DFT-r2SCAN run on Ga dangling bond (backed by three As) with added Cl near the interface of Al2O3 on In0.5Ga0.5As(110), 0.8 Å into the In0.5Ga0.5As from interface 2, lower (110) face of In0.5Ga0.5As against Al2O3 (remark: one site in one model; shallow levels aren't counted; a lower structure may be missing; the passivant also bonds to other atoms; includes a wider rearrangement of the stack) finished: stable charge from the valence band maximum to the conduction band minimum of In0.5Ga0.5As = 0.00 e